Computed values

Ce₂N₂Se (P3̄m1, no. 164), (112̄0) face, d_slab = 7.8 Å by DFT-HSE06 -> electron affinity 2.6 eV
NaAlI₄ (I4̄, no. 82), (100) face, d_slab = 7.1 Å by DFT-HSE06 -> electron affinity 2.2 eV